Simulation summary

Q: What does r2SCAN + dilute-defect thermodynamics give for CaSi in Cmcm, no. 63 (0.2 at.% excess Ca) (remark: this method missed its lab check on diffusion in compounds; uses lower magnetic states in which it wasn't relaxed)?
A: The effective activation energy for Ca vacancy-mediated diffusion along the a axis at 300 °C (formation + migration) is 4.03 eV and the Ea,eff(Ca_i, ∥a, 300 °C), formation plus migration is 3.27 eV.